DFT results

| formula | space group | system | method | result |
|---|---|---|---|---|
| orthorhombic NaCd2Ta2N5 (sodium cadmium tantalum nitride) | #36 | (100) surface plane | r2SCAN | ionization potential (IP) 5.08 eV |
| monoclinic K2MoO4 (potassium molybdenum oxide) | #12 | - | r2SCAN | self-trapping energy EST for electrons 0.99 eV; self-trapped electron level depth 2.27 eV; energy level below the CBM of an electron self-trapped on Mo 2.27 eV |